Formula; Space group; Case; lab value; Functional; Remark; Result
GeSi6C; No. 6; -; -; DFT-PBEsol; -; density of states N(E) averaged over approximately E_F ± 0.2 eV 0.104 states/eV per atom
Li4ZrTiSi2O10; No. 99; biaxially strained by -2.4% in the (001) plane; -; LAK; -; "directionally averaged hole effective mass (harmonic mean) 1.685 m₀; E_strained − E_unstrained 9.102 meV/atom; mean in-plane stress (negative in compression) -5.594 GPa"
MoTa2VO8; No. 8; biaxially strained by +0.5% in the (001) plane; -; DFT-PBE; -; "a 12.33 Å; unit-cell edge length b 4.031 Å; c-axis length 6.701 Å; volumetric mass density 6.626 g/cm3; mean nearest-neighbour (NN) spacing 1.929 Å; minimum first-shell distance around Mo 1.777 Å"
TiZrO4; No. 65; -; -; DFT-r2SCAN; doubtful: it includes the strain energy of another functional's geometry; structural energy difference relative to the R-3m form -119.5 meV/atom
Sn2SSe; P4/mmm; -; -; DFT-PBE; -; structural energy difference relative to the Pmm2 form 4.07 meV/atom
LaS; Fm-3m; on the lattice of LaSe; unstrained LaS (Fm-3m): band gap = 0 eV (a metal, no gap); DFT-PBE; -; calculated bandgap energy 0.0 eV
D022 NbGa3; -; -; -; DFT-PBE; -; calculated bandgap energy 0.0 eV
MoReS2Te2; P-6m2; at 6 GPa; -; PBE+D3(BJ); -; "a 3.304 Å; c-axis length 12.06 Å; volumetric mass density 8.758 g/cm3; mean nearest-neighbour (NN) spacing 2.531 Å; minimum first-shell distance around S 2.387 Å; d_max from S to its first coordination shell 2.387 Å"